- Co1 Ge4 Ir1 Ni6 Si4 [Pm, #6]: GGA-PBE DOS within ~0.4 eV of E_F 0.332 states/eV per atom, mixing energy relative to CoNi3Ge2Si2 and IrNi3Ge2Si2 in the Pm structure 0.322 meV per atom
- NbVN2 [Pmm2], neutral O interstitial, 32-atom cell: GGA-PBE DOS within ~0.4 eV of E_F 0.222 states/eV per atom
- C6 Ge1 Si3 [Cm, #8], Ga_{Si} center (site 3 of 3), 8.33% Ga doping: GGA-PBE DOS within ~0.4 eV of E_F 0.148 states/eV per atom
- Hf2 N3 Zr2 [R3m, #160], V_{Hf}[0] center (3-fold site), biaxially strained by -0.8% in the (0001) plane (ordered-cell indices), supercell of 28 atoms: GGA-PBEsol (remark: doubtful) DOS within ~0.4 eV of E_F 0.422 states/eV per atom
- Co1 Fe1 Ni1 [P3m1, #156], Zn_{Fe} center, 1 out of 9: GGA-PBEsol DOS within ~0.4 eV of E_F 1.182 states/eV per atom, spin polarisation near the Fermi level -50.22 %, net spin magnetic moment per cell 39.51 μ_B, largest on-site spin moment 2.427 μ_B
- Co7Cu3 [Amm2], Ni substituting for Co (site 6 of 7), 14.3% Ni: DFT-LDA DOS within ~0.4 eV of E_F 1.029 states/eV per atom, spin polarisation near the Fermi level -49.41 %, net spin magnetic moment per cell 9.523 μ_B, largest on-site spin moment 1.532 μ_B
- delta-WN [P-6m2], neutral W vacancy, 36-atom cell: GGA-PBEsol DOS within ~0.4 eV of E_F 0.419 states/eV per atom
- Nb1 S2 Se2 W1 [P3m1, #156]: PBE+D3(BJ) DOS within ~0.4 eV of E_F 0.389 states/eV per atom
- AuCu3-type ScPd3, Al_{Pd} center, 1 out of 24: GGA-PBEsol DOS within ~0.4 eV of E_F 0.332 states/eV per atom
- lithium iron arsenide [P4/nmm, #129]: r²SCAN (remark: doubtful: it relaxed to a cell whose proportions differ from the given one's by over 8%) DOS within ~0.4 eV of E_F 0.457 states/eV per atom, spin polarisation near the Fermi level -7.77 %, largest on-site spin moment 2.752 μ_B
- Ge5 Si1 Sn2 [P3m1, #156], P_{Ge} center (site 1 of 5), 20% P doping: GGA-PBE DOS within ~0.4 eV of E_F 0.346 states/eV per atom
- Ni1 Pd1 Si4 [R-3m, #166], Ni_{Si}[0] center (next to 1 Ni, 3 Pd and 6 Si), simulation box of 24 atoms: GGA-PBEsol DOS within ~0.4 eV of E_F 0.339 states/eV per atom
- Mo1 P3 Ta1 W1 [P3m1, #156], V_{P}[0] center (next to 3 Mo and 3 Ta), simulation box of 24 atoms: GGA-PBEsol DOS within ~0.4 eV of E_F 0.500 states/eV per atom
- As1 Nb2 P1 [Imm2, #44], V_{As}[0] center, 36-atom supercell at -0.75% (001) epitaxial strain, {001} in tetragonal indexing: GGA-PBEsol DOS within ~0.4 eV of E_F 0.379 states/eV per atom
- C1 Ge3 Si4 [Amm2, #38], S_{C} center, 1 out of 4: r²SCAN DOS within ~0.4 eV of E_F 0.076 states/eV per atom
- Pd1 Pt1 Te4 [P-3m1, #164], Br_{Te} center (next to 3 Pt), 1 out of 16: r²SCAN DOS within ~0.4 eV of E_F 0.428 states/eV per atom
- Pt2 Se3 Te1 [P3m1, #156]: r2SCAN+D3(BJ) DOS within ~0.4 eV of E_F 0.285 states/eV per atom
- As1 Cu1 Na1 [P6_3/mmc, #194], V_{Cu}[0] center, simulation box of 24 atoms: GGA-PBE (remark: doubtful) DOS within ~0.4 eV of E_F 0.603 states/eV per atom
- C2 Cr1 Ti1 [R-3m, #166], Ti_{Cr}[0] center, simulation box of 28 atoms: r²SCAN DOS within ~0.4 eV of E_F 0.484 states/eV per atom
- HfZr2N3 [C2/m]: r²SCAN DOS within ~0.4 eV of E_F 0.304 states/eV per atom
- Al1 Hf3 N1 [Cmcm, #63]: GGA-PBEsol DOS within ~0.4 eV of E_F 0.495 states/eV per atom
- N5 Nb5 Ta1 Zr2 [Pmm2, #25], Sn_{Nb} center (site 4 of 5), 1 out of 10: GGA-PBE DOS within ~0.4 eV of E_F 0.577 states/eV per atom
- C1 Hf1 N1 Ti1 [R3m, #160], V_{C}[0] center (next to 6 Ti), simulation box of 32 atoms: r²SCAN DOS within ~0.4 eV of E_F 0.261 states/eV per atom
- TiWRh2 [P4/mmm], Mo substituting for W, 12.5% Mo: r²SCAN DOS within ~0.4 eV of E_F 0.812 states/eV per atom